Computed values

* delafossite copper gallium oxide: DFT (r2SCAN) electron Fröhlich parameter αe 0.790, conduction-band polaron binding energy 56 meV, electron polaron effective mass 0.57 m_0, mean polar LO phonon energy 71 meV